DFT results

* MgSc2S4 (Fd-3m), (110) surface, ending in half a plane of S over half a plane of Sc, half a plane of S and MgScS2, from the bulk band edges: HSE06 electron affinity 4.24 eV